| compound | symmetry | system | functional | remark | ω_E (stiffest axis, all other atoms clamped) [cm-1] | Einstein-oscillator wavenumber ν̃_E for one atom vibrating along its second-stiffest axis in an otherwise rigid lattice [cm-1] | Einstein wavenumber along the softest principal axis (all other atoms fixed) [cm-1] |
|---|---|---|---|---|---|---|---|
| CuAu-I ordered In0.5Ga0.5As | P-4m2 | vacancy-H pair (Vac_In–H_i), In and Ga in alternate (001) planes (the real alloy is mostly random), charge -1, Cs symmetry, atom: the defect's H, with 1 As as neighbours | r2SCAN | a nearby empty level may soften the modes too much | 2154 | 575 | 500 |
| zincblende GaAs | - | N interstitial, charge -1, Cs symmetry, atom: the defect's N, with 1 As and 2 Ga as neighbours | r2SCAN | - | 772 | 588 | 139 |
| HfO2 | Pca21 | C on O's site next to Zr on Hf's site, charge +1, at a 4-fold site of O, C1 symmetry, atom: the defect's C, with 1 O, 3 Hf and 1 Zr as neighbours | r2SCAN | - | 768 | 624 | 484 |